We ran PBE on LiPb₂O₆I (No. 225) and found that its average volume per atom is 13 Å^3/atom. We ran revPBE on CoNiGe₂ (No. 4) (on the lattice of CoPdGe2) and found that its electronic DOS in a window of about ±0.2 eV centered on the Fermi energy is 0.546 states/eV per atom. We ran PBE on InGa₂Al₃P₆ (No. 157) and found that its elastic constant C13 is 34.50 GPa, its elastic constant C33 is 163.4 GPa, its elastic constant C44 is 37.20 GPa, its polycrystalline Poisson's ratio ν (Hill average) is 0.254, its Vickers hardness (empirical model) is 6.819 GPa and its polycrystalline longitudinal sound velocity is 6.427 km s⁻¹. We ran PBEsol on Cd₅ZnP₂BiAs (No. 38) and found that its cell length a is 6.752 Å, its unit-cell edge length b is 8.620 Å, its lattice parameter c is 8.484 Å, its theoretical density is 6.545 g cm⁻³ and its mean nearest-neighbour distance is 2.523 Å. When HfTi₃C₂N₂ (No. 25) is calculated with PBE, the electronic DOS in a window of about ±0.2 eV centered on the Fermi energy is 0.274 states/eV per atom. When Ba₂PSbS₆ (No. 225) is calculated with PBE, the electronic DOS in a window of about ±0.2 eV centered on the Fermi energy is 0.430 states/eV per atom. We ran SevenNet-l3i5 (machine-learned potential) on Sn₂TaGeO₈ (No. 25) and found that its ΔEf is -1.7 eV/atom. We ran PBEsol on zinc-blende ZnTe and found that its theoretical lowest direct band-gap energy E_dir is 0.975 eV. As measured, it has a band gap of 2.26 eV (cubic, 300 K).